Calculated properties

fluorinated monoclinic HfO2(001) surface with 7.6 bridging F atoms per nm², F atom (bonded to N; one of 3 alike) of intact adsorbed NF3, adsorbed at an areal density of 0.95/nm² by r2SCAN ΔSCF on r2SCAN+rVV10 geometries (remark: not checked against measurements; one of several forms of this termination; the surface is metastable, as it has a lower form; at best metastable, as a reacted form is lower) -> initial-state contribution to the F 1s core-level shift relative to F bonded to N in gas-phase NF3 0.99 eV